{"formula": "WGa₄", "sg": "Im-3m", "case": "neutral v_Ga center, supercell of 40 atoms", "xc": "r2SCAN meta-GGA", "remark": "doubtful: the moment doesn't fit the electron count, so bands are partly filled on this k-mesh", "total magnetization of the cell [μB]": 0.547, "largest local spin magnetic moment μ_spin [μB]": 0.057}
{"formula": "HfSnS₂Te₂", "sg": "P3m1", "case": "neutral v_Sn center (next to 6 S), 36-atom supercell, referenced to the pure elements", "xc": "DFT-LDA", "remark": "doubtful: it includes the strain energy of another functional's geometry", "E_form [eV]": 5.95}
{"formula": "IrAsTe", "sg": "P2₁3", "case": "Se_As center, substituted fraction x = 1/8", "xc": "DFT (PBEsol)", "calculated largest Eg near the Fermi energy [eV]": 0.514, "calculated ε(lowest unoccupied) − ε(highest occupied) [eV]": 0.000}
{"formula": "Rb₂TeN₂", "sg": "C2/c", "case": "C_N center, substituted fraction x = 1/12", "xc": "SOGGA", "total magnetization of the cell [μB]": 1, "largest local spin magnetic moment μ_spin [μB]": 0.084}
{"formula": "Pd₃InSn", "sg": "C2/m", "case": "(100)-oriented surface, t_film = 14.6 Å", "xc": "DFT (PBEsol)", "vacuum work function [eV]": 4.30}
{"formula": "C38-type manganese aluminum germanide", "case": "vanadium atom occupying a Mn lattice site, substituted fraction x = 1/8", "xc": "MS-PBEl", "remark": "doubtful: it includes the strain energy of another functional's geometry", "substitution energy E_sub [eV]": -0.06}
{"formula": "Cu₃AsS₄", "sg": "P-43m", "case": "F_S center, substituted fraction x = 1/16", "xc": "r2SCAN meta-GGA", "lattice constant a [Å]": 5.239, "average bond length at the dopant site (4 nearest neighbors) [Å]": 2.334, "lattice volume change on a per-atom basis [%]": -1.262}
{"formula": "Ca₂PbBr₆", "case": "Se_Br center (next to 1 Ca and 2 Pb) in a sheet, substituted fraction x = 1/18", "xc": "r2SCAN meta-GGA", "calculated largest Eg near the Fermi energy [eV]": 3.241, "calculated ε(lowest unoccupied) − ε(highest occupied) [eV]": 0.277}
{"formula": "TiNi₄", "sg": "I4/m", "case": "(110)-oriented surface, t_film = 11.9 Å", "xc": "MACE-MPA-0 (machine-learned potential)", "surface energy σ [J/m2]": 2.41}
{"formula": "plutonium tribromide", "sg": "Cmcm", "xc": "rVV10", "cell volume per atom [A^3/atom]": 30.0}
{"formula": "Hf4ZrC2N3", "sg": "I4mm", "case": "(110) surface, 4.6 Å film", "xc": "HSE06 hybrid DFT", "remark": "doubtful", "vacuum work function [eV]": 2.92}
{"formula": "gold(I) iodide", "sg": "Fddd", "case": "Ni_Au center, substituted fraction x = 1/16", "xc": "DFT-LDA", "total magnetization of the cell [μB]": 1, "largest local spin magnetic moment μ_spin [μB]": 0.789}
{"formula": "NH4At", "sg": "P-43m", "case": "As substituting for N, 1 in 8", "xc": "SOGGA", "remark": "doubtful: it includes the strain energy of another functional's geometry", "substitution energy E_sub [eV]": 3.44}
{"formula": "ScAlGeSe", "sg": "I-4m2", "xc": "SevenNet-0 (machine-learned potential)", "remark": "doubtful", "mixing energy relative to Sc₂GeSe and Al₂GeSe in the P4/mmm structure [meV atom⁻¹]": 10.70}
{"formula": "Pd3CuIn2", "sg": "P4/mmm", "case": "(101) surface, 9.2 Å film", "xc": "mBEEF", "remark": "doubtful: it includes the strain energy of another functional's geometry", "surface energy σ [J/m2]": 1.25}
{"formula": "CsCo₂P₂", "sg": "I4/mmm", "case": "(100)-oriented surface, t_film = 3.6 Å", "xc": "MGGAC", "average DOS within approximately ±0.2 eV of the Fermi level [states/eV per atom]": 1.095}
{"formula": "Ag3AsO4", "sg": "P-1", "xc": "r2SCAN meta-GGA", "lattice constant a [Å]": 4.986, "lattice constant b [Å]": 5.643, "cell parameter along the c axis [Å]": 9.651}
{"formula": "ordered In₀.₆Al₀.₄P", "sg": "C2/m", "case": "Zn_Al center, substituted fraction x = 1/6", "xc": "r2SCAN meta-GGA", "average DOS within approximately ±0.4 eV of the Fermi level [states/eV per atom]": 0.419}
{"formula": "ordered YSc₂.₅Ga₀.₅N₄", "sg": "C222", "case": "neutral v_Sc center (site 1 of 4), supercell of 32 atoms", "xc": "r2SCAN meta-GGA", "calculated largest Eg near the Fermi energy [eV]": 1.126, "calculated ε(lowest unoccupied) − ε(highest occupied) [eV]": 0.000}
{"formula": "HfTeHI", "sg": "R3m", "case": "sheet, 3 layers", "xc": "r2SCAN+D3(BJ)", "energy of cleavage [J/m2]": 0.50}
{"formula": "PoSe3", "sg": "Im-3m", "case": "(001) surface, 11.7 Å film", "xc": "DFT (PBEsol)", "calculated band-gap energy [eV]": 0.00}
{"formula": "Y4SnSbSeS", "sg": "P2/m", "xc": "DFT (PBEsol)", "average DOS within approximately ±0.4 eV of the Fermi level [states/eV per atom]": 0.345, "isotropic shear modulus μ (Hill approximation) [GPa]": 40.66, "Young's modulus E in the Hill approximation [GPa]": 102.6, "highest zone-center phonon frequency of the computed cell [1/cm]": 233.0, "mixing energy relative to Y₄SnSbSe₂ and Y₄SnSbS₂ in the P2/m structure [meV atom⁻¹]": 3.146, "νH": 0.262}
{"formula": "ordered Hf₀.₅Zr₀.₅O₂", "sg": "I4₁md", "xc": "SCAN", "calculated largest Eg near the Fermi energy [eV]": 4.803, "calculated ε(lowest unoccupied) − ε(highest occupied) [eV]": 4.803}
{"formula": "Mg2NiO3", "sg": "P-3m1", "case": "(11-20) surface, 8.9 Å film", "xc": "HSE06 hybrid DFT", "E_vac − E_CBM [eV]": 2.42}